Simulation summary

Formula  Space group  System  Functional  Remark  Result
clean InAs(110)  -  Cl atom (bonded to In of the surface) of the adsorbed product of the step MoO2Cl2 → MoO2Cl* + Cl*, surface concentration Γ = 0.64 nm⁻²  r2SCAN on r2SCAN+rVV10 geometries  the product may have lower forms  Bader charge on Cl in the ground state -0.63 e; Cl Bader charge (core-hole state, incl. hole charge) 0.05 e; core-hole-induced increase in the adsorbate's Bader electron count (overestimates CT) 0.24
bare monoclinic-phase HfO2 (-111) substrate  -  Cl atom (bonded to Hf of the surface) of reacted NbCl5 (split into Cl4Nb (on Hf and O) and Cl (on Hf)), surface concentration Γ = 0.76 nm⁻²  r2SCAN on r2SCAN+rVV10 geometries  other products may be lower  Bader charge on Cl in the ground state -0.65 e; Cl Bader charge (core-hole state, incl. hole charge) 0.07 e; core-hole-induced increase in the adsorbate's Bader electron count (overestimates CT) 0.21
bare Ir(111)  -  Cl atom (bonded to Nb, and to Ir of the surface; one of 4 alike) of intact adsorbed NbCl5, coverage 0.98 per nm²  r2SCAN on r2SCAN+rVV10 geometries  -  Bader charge on Cl in the ground state -0.45 e; Cl Bader charge (core-hole state, incl. hole charge) 0.01 e; core-hole-induced increase in the adsorbate's Bader electron count (overestimates CT) 0.68; difference between the highest and lowest initial-state Cl 2p3/2 shifts of like atoms 0.29 eV
bare W(110)  -  Cl atom (in Cl3Si; bonded to Si, and to W of the surface; one of 2 alike) of the adsorbed product of the step SiCl4 → SiCl3* + Cl*, coverage 0.88 per nm²  r2SCAN on r2SCAN+rVV10 geometries  the product may have lower forms  Bader charge on Cl in the ground state -0.72 e; Cl Bader charge (core-hole state, incl. hole charge) -0.11 e; core-hole-induced increase in the adsorbate's Bader electron count (overestimates CT) 0.61
molybdenum silicide Mo3Si  Pm-3n  one Cl atom captured by the Mo monovacancy, Cl coordinated by 6 Mo and 3 Si  r²SCAN  -  net Bader charge of chlorine -0.80 e; V_Bader(Cl) 14.5 Å³
bare C54-phase TiSi2(001)  -  Cl atom (bonded to Ti of the surface; Cl-surface Ti 2.31 Å; one of 2 alike) of reacted GeCl4 (split into Ge (on Si) and 4 × Cl (on Ti)), surface concentration Γ = 0.64 nm⁻²  r2SCAN on r2SCAN+rVV10 geometries  the thin slab distorts; the surface is metastable, as it has a lower form; other products may be lower  Bader charge on Cl in the ground state -0.61 e; Cl Bader charge (core-hole state, incl. hole charge) -0.03 e; core-hole-induced increase in the adsorbate's Bader electron count (overestimates CT) 0.62
excess chlorine atom in a-W4N  -  in one cell, at the most stable site, with nearby atoms W 2.39, W 2.43, W 2.53, W 2.54, W 2.55, W 2.61, W 2.95 Å away  r²SCAN  a most stable site has a host atom moved to another place, and a lower one may have been missed; a learned potential made the glass  Bader effective charge of Cl -0.81 e; approximate volume change per added Cl atom 15.4 Å³; max. host atom displacement (N moves most) 2.83 Å
4H-SiC  P63mc  Al on Si's site next to Cl on C's site, 4H polytype, charge -2, on the C site with 4 Si at 1.88 to 1.90 Å and the Si site with 4 C at 1.88 to 1.89 Å, atom: Cl with 3 Si at 2.15 to 2.61 Å and 1 Al at 2.23 Å, part of the defect  r²SCAN  -  ground-state Bader charge of Cl -0.91 e
hydroxylated (-111) face of monoclinic-phase ZrO2 bearing 4.5 bridging OH groups per square nanometer  -  Cl atom (in HCl; bonded to H, and to Zr of the surface; accepting an H bond from O, donating an H bond to O) of reacted SOCl2 (split into OS (on O and Zr), HCl (with H from the slab, on Zr) and Cl (on Zr)), surface concentration Γ = 0.75 nm⁻²  r2SCAN on r2SCAN+rVV10 geometries  other products may be lower  Bader charge on Cl in the ground state -0.50 e; Cl Bader charge (core-hole state, incl. hole charge) 0.16 e; core-hole-induced increase in the adsorbate's Bader electron count (overestimates CT) 0.16
ZrB2  P6/mmm  Cl migration by the interstitial mechanism, at the highest saddle for diffusion in three dimensions, Cl next to 2 B  r²SCAN  -  net Bader charge of chlorine -1.21 e; V_Bader(Cl) 13.1 Å³
niobium carbide NbC  Fm-3m  Cl_i, other low-energy position, Cl in place of a host C pushed off-site, Cl neighbors Nb ×6 and C ×13, Cl offset 0.10 Å from the nearest regular C lattice site  r²SCAN  -  net Bader charge of chlorine -0.85 e; V_Bader(Cl) 15.5 Å³
AlN(0001) surface with three F atoms per four surface Al atoms  -  Cl atom (bonded to Al, and to Al of the surface) of intact adsorbed AlMe2Cl, surface concentration Γ = 1.00 nm⁻²  r2SCAN on r2SCAN+rVV10 geometries  the slab has an unscreened polarization field; at best metastable, as a reacted form is lower; a bond of the surface opens  Bader charge on Cl in the ground state -0.81 e; Cl Bader charge (core-hole state, incl. hole charge) -0.04 e; core-hole-induced increase in the adsorbate's Bader electron count (overestimates CT) 0.16
clean β-Si3N4(0001) surface  -  Cl atom (bonded to Si of the surface) of reacted SiHCl3 (split into Cl2HSi (on N and Si) and Cl (on Si)), surface concentration Γ = 0.67 nm⁻²  r2SCAN on r2SCAN+rVV10 geometries  the surface is metastable, as it has a lower form; other products may be lower  Bader charge on Cl in the ground state -0.74 e; Cl Bader charge (core-hole state, incl. hole charge) 0.01 e; core-hole-induced increase in the adsorbate's Bader electron count (overestimates CT) 0.21